DFT results

Q: What does r²SCAN give for Nb on Hf's site next to a vacancy of O in monoclinic HfO2 (P21/c) (on the O site with 4 Hf neighbours at a mean 2.20 Å, net spin 1 μB at charge -2 and 2 μB at charge -3, in a metastable form at charge -3) (remark: one charge would lose its carrier to a band; from an extrapolated curve; such values missed their lab check)?
A: The relaxation energy (charge -3, from the geometry of charge -2) is 0.62 eV and the Huang Rhys factor (charge -3, from the geometry of charge -2) is 17.

Q: What does DD-r2SCAN give for the Ag_i defect in α-quartz SiO2 (No. 154) (total magnetization (μB): 1 for q = +2, 0 for q = +1) (remark: such values missed their lab check)?
A: The relaxation energy (charge +2, from the geometry of charge +1) is 1.31 eV, the Huang Rhys factor (charge +2, from the geometry of charge +1) is 31, the effective phonon energy (charge +2, along the +2/+1 configuration coordinate) is 35 meV, the relaxation energy (charge +1, from the geometry of charge +2) is 1.33 eV, the Huang Rhys factor (charge +1, from the geometry of charge +2) is 35 and the effective phonon energy (charge +1, along the +2/+1 configuration coordinate) is 31 meV.

Task: estimate the HISS result for the C_i defect in β-Si3N4 (No. 176) (total magnetization (μB): 0 for q = +4, 1 for q = +3) (remark: an unsure charge correction; such values missed their lab check).
Answer: relaxation energy (charge +4, from the geometry of charge +3) 1.56 eV, Huang Rhys factor (charge +4, from the geometry of charge +3) 19, effective phonon energy (charge +4, along the +4/+3 configuration coordinate) 79 meV, relaxation energy (charge +3, from the geometry of charge +4) 1.29 eV, Huang Rhys factor (charge +3, from the geometry of charge +4) 16 and effective phonon energy (charge +3, along the +4/+3 configuration coordinate) 75 meV